DFT results

At the HSE03 level, a Se-on-O substitution (5-fold site) in tetragonal Ti4O5 (I4/m, tetragonal) (1 in every 20 substituted) shows an electronic DOS in a window of about ±0.4 eV centered on the Fermi energy of 0.260 states/eV per atom.

According to r2SCAN+rVV10, a neutral Pt vacancy (site 3 of 4) in FePt9Ga2 (P4/mmm) (48-atom cell) (remark: not the ground state) has an electronic DOS in a window of about ±0.4 eV centered on the Fermi energy of 0.601 states/eV per atom, a near-E_F spin polarization of 3.57 %, a total magnetization of the cell of 19.97 μB and a largest atomic spin magnetic moment of 3.637 μB.